Calculations on the pre-reactive complex for gas-phase ligand exchange between ScBr₃ and SiCl₄ to form ScBr₂Cl and SiBrCl₃ (calculated as a singlet) with ωB97X-D3(BJ) yield a Si-Br distance (bond that the reaction forms) of 4.00 Å and a Si-Br Mayer bond order (bond that the reaction forms) of 0.00.
With B3LYP-D4/C-PCM, we obtain for the intermediate in the aqueous cleavage of the Si-Br bond of Si(SiH3)3-Br (a cluster model of silicon after a halogen's etch) by HF (4 further explicit waters, etchant at 1 mol/L, associative path; at this point: adduct) a Si-Br distance (bond to the leaving group) of 2.872 Å, a Si-F distance (new bond) of 1.749 Å and an angle between the new bond and the bond to the leaving group of 180 degrees.
Calculations on the transition structure for forming SiBr₃ and GeH₃Br from SiBr₄ and GeH₃ by gas-phase abstraction (via the spin-doublet route) with ωB97X-D3(BJ) yield a Si-Br distance (breaking bond) of 2.47 Å, a Si-Br Mayer bond order (breaking bond) of 0.79, a Ge-Br distance (forming bond) of 2.54 Å and a Ge-Br Mayer bond order (forming bond) of 0.59.